Computed values

Q: What does PBEsol give for cubic VAu3 (Pm-3m)?
A: The computed energy gap is 0.00 eV.

Q: What does MACE-MPA-0 (machine-learned potential) give for tetragonal Mn3Si4 (I4/mmm)?
A: The atomic volume is 11.0 A^3/atom.

Task: estimate the HSE06 result for neutral interstitial arsenic in tetragonal Ca8As5Se (I-4) (relative to the pure elements, supercell of 28 atoms) (remark: doubtful: it includes the strain energy of another functional's geometry).
Answer: E_form 0.78 eV

Task: estimate the r²SCAN result for a (11-20)-oriented surface of hexagonal Rb3OI (P63/mmc) (11.6 Å thick film).
Answer: IP 1.56 eV

Q: What does r²SCAN give for the (11-20) surface of Ba2Zn2O2SeTe (P3m1) (6.3 Å film)?
A: The specific surface energy is 0.46 J/m².

Q: What does vdW-DF give for a (100)-oriented surface of tetragonal Zr2Ni2Sn (P42/mnm) (7.0 Å thick film) (remark: doubtful: it includes the strain energy of another functional's geometry)?
A: The specific surface energy is 1.77 J/m².

Q: What does r²SCAN give for the (001) surface of UCuO4 (P21/c) (11.4 Å film)?
A: The density of states within about 0.2 eV of the Fermi energy is 0.591 states/eV per atom.

Q: What does SevenNet-0+D3(BJ) (machine-learned potential) give for CdHgSe2 (Cm)?
A: The isotropic shear modulus μ (Hill approximation) is 9.75 GPa, the polycrystalline Young's modulus (Hill) is 27.44 GPa, the νH is 0.407, the longitudinal wave speed cL in a polycrystal is 3.048 km/s, the speed of sound (shear waves, polycrystal) is 1.208 km/s and the Debye temperature from elastic constants is 132.2 K.

Q: What does PBEsol give for a (10-10)-oriented surface of hexagonal LaCu3Ge2 (P63/mmc) (10.6 Å thick film)?
A: The density of states within about 0.2 eV of the Fermi energy is 0.533 states/eV per atom.

Task: estimate the r²SCAN result for Hf substituting for Nb in NbPtSi (Pnma) (1 in 8).
Answer: length of lattice vector a 6.470 Å, unit cell dimension b 3.831 Å, c lattice constant 7.395 Å, mean dopant–neighbour distance over the 13 closest atoms 2.920 Å and change in cell volume per atom 0.548 %

Q: What does HSE06 give for a (110)-oriented surface of tetragonal Ba3Mg2 (P4/mmm) (6.0 Å thick film)?
A: The work function Φ is 2.39 eV.

Task: estimate the BEEF-vdW result for a neutral tantalum-site vacancy in monoclinic TaPt2SSe5 (Cm) (relative to the pure elements, supercell of 36 atoms) (remark: doubtful: it includes the strain energy of another functional's geometry).
Answer: E_form 1.88 eV